## Zr5CSb3 (space group P63/mcm)
vdW-DF-cx results
density of states within about 0.4 eV of the Fermi energy: 0.552 states/eV per atom

## orthorhombic titanium vanadium oxide TiVO₄ (space group Pmc2₁, no. 26)
GGA-PBEsol results
density of states within about 0.4 eV of the Fermi energy: 0.246 states/eV per atom
spin polarization near the Fermi level: 66.31 %
arithmetic mean of the Voigt and Reuss shear moduli: 23.77 GPa
Young's modulus (Voigt–Reuss–Hill average): 59.78 GPa
largest single-site spin moment (m_max): 0.768 μ_B
Hill-averaged Poisson ratio: 0.258

## hexagonal intermetallic Ru₇Co (space group P-6m2, no. 187), Fe_Ru defect (site 4 of 4), with 14.3% iron
HSE results
density of states within about 0.4 eV of the Fermi energy: 0.582 states/eV per atom
spin polarization near the Fermi level: -1.33 %
net μ_spin per cell: 4.451 μ_B
largest single-site spin moment (m_max): 3.274 μ_B

## orthorhombic titanium silicide Ti₃Si (space group Cmcm, no. 63), Al_Si defect, 1 out of 8
r2SCAN+SOC results
density of states within about 0.4 eV of the Fermi energy: 0.892 states/eV per atom

## L12 TiPt3 (space group Pm-3m), Al substituting for Pt, 1 in 24
GGA-PBEsol results
density of states within about 0.4 eV of the Fermi energy: 0.898 states/eV per atom

## tetragonal scandium titanium niobium germanide Sc₂TiNbGe₂ (space group P-4m2, no. 115)
r²SCAN results
density of states within about 0.4 eV of the Fermi energy: 0.680 states/eV per atom

## Ti2V13W12 (space group I4/mmm), close pair
GGA-PBEsol results
density of states within about 0.4 eV of the Fermi energy: 1.064 states/eV per atom
energy of the pair relative to the two isolated defects: -0.036 eV

## tetragonal lanthanum nickel gold germanide La₂NiAu₃Ge₄ (space group P-4m2, no. 115), neutral V_Ge defect (site 2 of 3), supercell size: 30 atoms
r²SCAN results
density of states within about 0.4 eV of the Fermi energy: 0.491 states/eV per atom

## rhombohedral AsLa₈P₃Te₄ (space group R-3m, no. 166), neutral Pᵢ defect, supercell size: 32 atoms
DFT-LDA results
density of states within about 0.4 eV of the Fermi energy: 0.375 states/eV per atom

## rhombohedral intermetallic MgSc₄PdCu₂ (space group R-3m, no. 166)
r2SCAN-L results
density of states within about 0.4 eV of the Fermi energy: 0.826 states/eV per atom

## tetragonal vanadium tungsten silicide VW₂Si₆ (space group I4/mmm, no. 139), Mn_V defect, 1 out of 4
HSE results
density of states within about 0.4 eV of the Fermi energy: 0.154 states/eV per atom

## tetragonal As₂Au₅Ba₂Sb (space group P-4m2, no. 115)
r²SCAN results
remark: doubtful
density of states within about 0.4 eV of the Fermi energy: 0.285 states/eV per atom

## Pd3Ag2Al (space group C2/m)
AM05 results
density of states within about 0.4 eV of the Fermi energy: 0.266 states/eV per atom

## Ti2Sn (space group P63/mmc), Au substituting for Sn, 1 in 12
HISS results
remark: doubtful: the cell isn't fully relaxed
density of states within about 0.4 eV of the Fermi energy: 0.424 states/eV per atom

## PtPd3In4 (space group R3)
GGA-PBEsol results
density of states within about 0.4 eV of the Fermi energy: 0.298 states/eV per atom

## tetragonal intermetallic BaYIn₂ (space group P4/mmm, no. 123), neutral V_Ba defect, supercell size: 32 atoms
r²SCAN results
density of states within about 0.4 eV of the Fermi energy: 0.600 states/eV per atom

## SnSi6C2Ge5 (space group P1)
r²SCAN results
density of states within about 0.4 eV of the Fermi energy: 0.083 states/eV per atom

## Zr5C3N2 (space group R-3m), neutral H interstitial, 40-atom cell
HSE results
density of states within about 0.4 eV of the Fermi energy: 0.195 states/eV per atom

## Mg2Th (space group Fd-3m)
r²SCAN results
density of states within about 0.4 eV of the Fermi energy: 0.914 states/eV per atom

## hexagonal Mo₃NbS₂Se₆ (space group P-6m2, no. 187), Te_Se defect (site 3 of 3), 1 out of 18
GFN1-xTB (tight binding) results
remark: doubtful: it relaxed to a cell whose proportions differ from the given one's by over 8%
density of states within about 0.4 eV of the Fermi energy: 0.315 states/eV per atom

## tetragonal intermetallic La₄AgGa (space group P4/mcc, no. 124), neutral Ga_La defect, supercell size: 24 atoms
r²SCAN results
density of states within about 0.4 eV of the Fermi energy: 1.125 states/eV per atom

## tetragonal calcium iridium platinum silicide Ca₂IrPt₃Si₄ (space group P-4m2, no. 115), neutral V_Si defect (site 2 of 3), supercell size: 30 atoms
GGA-PBEsol results
density of states within about 0.4 eV of the Fermi energy: 0.407 states/eV per atom

## orthorhombic yttrium disilicide (YSi₂) (space group Fddd, no. 70)
HISS results
density of states within about 0.4 eV of the Fermi energy: 0.314 states/eV per atom

## tetragonal intermetallic Zr₄IrGa (space group P4/mcc, no. 124)
r2SCAN+SOC results
density of states within about 0.4 eV of the Fermi energy: 1.103 states/eV per atom

## PtSeTe (space group C2/m), neutral H interstitial, 36-atom cell
HSE results
density of states within about 0.4 eV of the Fermi energy: 0.241 states/eV per atom

## triclinic vanadium rhodium manganese selenide VRhMn₂Se₈ (space group P-1, no. 2)
DFT-LDA results
density of states within about 0.4 eV of the Fermi energy: 0.595 states/eV per atom
spin polarization near the Fermi level: 24.41 %
largest single-site spin moment (m_max): 2.968 μ_B

## orthorhombic gold indium tin antimonide Au₄In₂SnSb (space group Pmm2, no. 25)
MS0 results
density of states within about 0.4 eV of the Fermi energy: 0.355 states/eV per atom

## monoclinic Bi₂Ga₂Sb₂Te₉ (space group C2/m, no. 12)
rVV10 results
density of states within about 0.4 eV of the Fermi energy: 0.346 states/eV per atom

## rhombohedral Ge₂Te₁₆Ti₉ (space group R3m, no. 160), long dopant–dopant distance
HSE results
density of states within about 0.4 eV of the Fermi energy: 0.354 states/eV per atom

## orthorhombic iridium platinum silicide IrPtSi₄ (space group Fddd, no. 70)
HSE results
density of states within about 0.4 eV of the Fermi energy: 0.173 states/eV per atom

## tetragonal barium palladium tin silicide BaPdSnSi₂ (space group I4mm, no. 107), Cd_Pd defect, 1 out of 5
HSE results
density of states within about 0.4 eV of the Fermi energy: 0.268 states/eV per atom

## cubic intermetallic VPd₃ (space group Pm-3m, no. 221), Ce_V defect, 1 out of 8
GGA-PBEsol results
density of states within about 0.4 eV of the Fermi energy: 1.123 states/eV per atom
spin polarization near the Fermi level: 57.47 %
net μ_spin per cell: 8.452 μ_B
largest single-site spin moment (m_max): 1.414 μ_B